First-principles data

* CsPdCl3 (space group Ibam), (110) surface, 8.3 Å film: r²SCAN+rVV10 theoretical smallest direct gap 1.560 eV
* As2 Hf1 P2 Ti3 (space group P3m1, #156): PBEsol density of states within about 0.2 eV of the Fermi energy 0.321 states/eV per atom, Voigt–Reuss–Hill shear modulus 89.43 GPa, modulus of elasticity (Hill average) 221.7 GPa, elastic stiffness c11 221.6 GPa, elastic stiffness c12 89.13 GPa, elastic stiffness c13 103.0 GPa
* F6 Fe1 Y1, substitutional Co on the Fe site in a sheet, with 25% cobalt: r²SCAN electron affinity (EA) 7.30 eV
* ordered MgSb0.5As1.5 (space group Cmc2_1, #36): PBEsol mean atomic volume 27.4 Å³/atom
* Ca2Pd2Ag (space group Immm), (100) surface, 8.9 Å film: r²SCAN average nearest-neighbor distance ⟨d_NN⟩ 2.768 Å, height difference between the highest and lowest nuclei in the film 6.933 Å, smallest interatomic separation 2.648 Å
* ordered MgZr0.5Ti0.5 (space group P4mm, #99): PBEsol density of states within about 0.2 eV of the Fermi energy 0.661 states/eV per atom, average v_F 3.244 10⁵ m/s
* Hf1 S6 Sn1 V1 (space group Cm, #8), free-standing 2D crystal, 1 layer thick: r²SCAN+D3(BJ) cleaving energy 0.34 J/m2
* B2 TiRu (space group Pm-3m), Pb substituting for Ru, 1 in 16: LDA (remark: doubtful: it includes the strain energy of another functional's geometry) substitution energy E_sub 3.10 eV
* SrAuBi (space group F-43m): TM density of states within about 0.4 eV of the Fermi energy 0.154 states/eV per atom
* Ir6 Ni1 Ru1 (space group P4/mmm, #123), neutral Ir vacancy defect (next to 8 Ir and 4 Ni), periodic cell with 32 atoms: optPBE-vdW density of states within about 0.4 eV of the Fermi energy 1.150 states/eV per atom
* Ga1 In4 P3 Sb2 (space group F222, #22): r²SCAN+SOC theoretical HOMO-LUMO gap 0.096 eV
* Ag1 As1 Li1 Mn1 Te4 (space group I-4, #82): AM05 density of states within about 0.4 eV of the Fermi energy 0.294 states/eV per atom, spin polarization near the Fermi level 47.64 %, largest local spin magnetic moment μ_spin 4.050 Bohr magnetons